Within LDA, CCr2Sn [R3m, no. 160] is found to have a net magnetic moment μ of 0.4 μB/atom.
Within WC, AlB2-type Si2U (+1% biaxial strain in the (10-10) plane) is found to have a theoretical electronic band gap of 0.0 eV.
zircon-type GdO4V (+1.5% uniaxial strain along [110], other dimensions held) was studied in PBEsol, where its electron effective mass m* equals 1.04 m_0.
LaNaO8SSe [P3m1, no. 156] was studied in TM, where its theoretical E_g^dir equals 4.216 eV.